DFT results

Within r2SCAN+rVV10, amorphous C0.46Si0.35B0.11N0.08 (density 2.866 g/cm³) (remark: a learned potential made the glass; this method failed its lab check; its conductivities tend to be low) is found to have a Allen-Feldman thermal conductivity (100 K) of 0.526 W/(m K), a Allen-Feldman thermal conductivity (150 K) of 0.866 W/(m K), a Allen-Feldman thermal conductivity (200 K) of 1.12 W/(m K), a Allen-Feldman thermal conductivity (250 K) of 1.30 W/(m K), a Allen-Feldman thermal conductivity (400 K) of 1.59 W/(m K) and a Allen-Feldman thermal conductivity (500 K) of 1.68 W/(m K). amorphous Si–N–H (68 at.% Si, 12 at.% N and 20 at.% H, density 2.341 g/cm³) was studied in r2SCAN+rVV10 (remark: a learned potential made the glass), where its pressure equals 3.1 GPa. (In2O3)0.477(SiO2)0.328(Ga2O3)0.086(WO3)0.109 glass was studied in r2SCAN+rVV10 (remark: a learned potential made the glass; this method failed its lab check; its conductivities tend to be low), where its Allen-Feldman thermal conductivity at 300 K equals 0.677 W/(m K) and its thermal diffusivity at 300 K equals 0.284 mm²/s. amorphous Ta59Y22Al19 oxide was studied in r2SCAN+rVV10 (remark: a learned potential made the glass), where its harmonic heat capacity (500 K) equals 0.409 J/(g K) and its harmonic heat capacity (600 K) equals 0.424 J/(g K). amorphous Ti70Ca24W6 was studied in r²SCAN (remark: a learned potential made the glass; the alloy has partly unmixed), where its density equals 3.95 g/cm³. amorphous Nb0.47Bi0.24La0.15Zn0.14O1.9 was studied in r2SCAN+rVV10 (remark: a learned potential made the glass; this method failed its lab check; its conductivities tend to be low), where its Allen-Feldman thermal conductivity (100 K) equals 0.371 W/(m K), its Allen-Feldman thermal conductivity (150 K) equals 0.493 W/(m K), its Allen-Feldman thermal conductivity (200 K) equals 0.580 W/(m K), its Allen-Feldman thermal conductivity (250 K) equals 0.642 W/(m K), its Allen-Feldman thermal conductivity (400 K) equals 0.745 W/(m K) and its Allen-Feldman thermal conductivity (500 K) equals 0.777 W/(m K). Within r²SCAN, amorphous Hf0.3La0.3Al0.21Si0.19O1.745 (remark: a learned potential made the glass) is found to have a static dielectric constant of 15.453. Co0.68Ta0.2W0.12 glass was studied in r²SCAN (remark: a learned potential made the glass; some cells are partly ordered), where its harmonic heat capacity (500 K) equals 0.248 J/(g K) and its harmonic heat capacity (600 K) equals 0.249 J/(g K). amorphous H37Si37N26 at 2.243 g/cm³ was studied in r2SCAN+rVV10 (remark: a learned potential made the glass), where its Young's modulus equals 96.330 GPa, its mean bond length equals 1.844 Å, its formation energy equals -0.466 eV/atom and its pressure equals 3.806 GPa. amorphous Bi50Ti50 oxide was studied in r2SCAN+rVV10 (remark: a learned potential made the glass), where its mean Born charge (Bi) equals 4.46 e, its mean Born charge (O) equals -2.69 e and its mean Born charge (Ti) equals 4.94 e. Within r²SCAN, W0.52Zr0.48 glass (remark: a learned potential made the glass; this method failed its lab check) is found to have a total thermal conductivity at 300 K of 5.41 W/(m K), an electronic thermal conductivity at 300 K of 4.89 W/(m K) and a vibrational thermal conductivity at 300 K of 0.52 W/(m K). Si_O in amorphous O0.4545Hf0.1818Si0.1818N0.1818 (avg. over sites) was studied in HSE (remark: this method failed its lab check in oxides; a learned potential made the glass), where its effective correlation energy U (charge +1) equals -0.72 eV, its effective correlation energy U (charge 0) equals 1.12 eV and its effective correlation energy U (charge -1) equals -0.07 eV.